Simulation summary

| compound | system | theory | remark | result |
|---|---|---|---|---|
| Ta–O bond cleavage in TaO(OH)$_2$-OTaO(OH)$_2$ (a cluster model of Ta$_2$O$_5$) by HF together with H$_3$O⁺ in aqueous solution | 3 further explicit waters, etchant at 1 mol/L, its parts already together, a path on which the metal first binds the new group | PBE0-D3(BJ)/SMD//B3LYP-D4 | this method missed its lab check; includes the metal's uptake of water; the metal may hold too few waters; forms with a further bridge, which can be much lower, were left out | Gibbs energy of the product complex relative to the separated reactants (25 °C) -71.8 kJ/mol |
| OH-terminated amorphous Al$_2$O$_3$ (7.2 OH nm⁻²) | reaction O-[C3H9Si]* + GaCl3 → O-GaCl2* + [C3H9Si]Cl at a full inhibitor layer of (dimethylamino)trimethylsilane (bound by SiMe3(NMe2) + H* → SiC3H9* + C2H7N; 2.7 per nm²), less one molecule per cell,, 1.11 nm² cell | HSE06-D3(BJ)//r2SCAN+rVV10 | not checked against measurements; one patch of a glass that a learned potential made; the slab has a lower form | transition-state energy (relative to the separated reactants) -0.20 eV; activation barrier (from the adsorbed state) 2.07 eV; reaction energy (from the separated reactants to the adsorbed products) -0.47 eV; reaction energy (from the separated reactants to the separated products) -0.14 eV |